Calculations on Sb-site As (AsSb) in Au4Ga3La2Sb (P-4m2, #115) (1/4 substitution) with r²SCAN+D3(BJ) yield a substitutional energy of -0.03 eV.
With GGA-PBEsol, we obtain for Pt-site Ni (NiPt) (next to 5 Al and 7 Pt) in Al3Pt5 (Pbam, #55) (1/20 substitution) a substitutional energy of 0.41 eV.
Calculations on Au-site Zn (ZnAu) (next to 8 Au and 4 Nb) in Au3Nb (P4/mmm, #123) (1/24 substitution) with r²SCAN+SOC (remark: doubtful: it includes the strain energy of another functional's geometry) yield a substitutional energy of -0.07 eV.
With PET-OMat-S (machine-learned potential), we obtain for Zn substituting for Cu in Pt3CuAl2 (P4/mmm) (1 in 4) a substitutional energy of -0.57 eV.